{"compound": "clean W(110)", "system": "tetrakis(ethylmethylamido)hafnium adsorbed on a full inhibitor layer of aniline (bound by aniline → C6H6N* + ½ H2; 2.0 per nm²), 1.48 nm² cell, gas at 10 Pa", "method": "transition-state theory on optB88-vdW//r2SCAN+rVV10", "remark": "not checked against measurements; with estimated vibrations", "log10 of the equilibrium fractional coverage by the intact molecule at 250 °C, ignoring reactions": -5.0}
{"compound": "model SiOCH: methylated a-SiO2, 2.8 Si-CH3 nm⁻², 1.4 OH nm⁻²", "system": "tris(dimethylamino)silane adsorbed, 1.45 nm² cell, gas at 10 Pa", "method": "transition-state theory on rev-vdW-DF2//r2SCAN+rVV10", "remark": "not checked against measurements; one patch of a glass that a learned potential made; the slab may have a lower form", "log10 of the equilibrium fractional coverage by the intact molecule at 250 °C, ignoring reactions": -7.4}